{"compound": "a-SiO2 with an OH site density of 4.1 sites/nm²", "system": "methoxo(methyl)bis(methylcyclopentadienyl)hafnium adsorbed on a full inhibitor layer of acetic acid (bound by AcOH + OH* → C2H3O2* + H2O; 3.4 per nm²), less one molecule per cell,, 1.45 nm² periodic slab model", "method": "r2SCAN+rVV10", "remark": "one patch of a glass that a learned potential made; the slab has a lower form", "shortest distance from the molecule's O to the surface's H [Å]": 1.62, "height of the precursor's Hf above the undisturbed layer's top heavy atom [Å]": 0.1, "net Bader charge of the adsorbed molecule [e]": 0.06}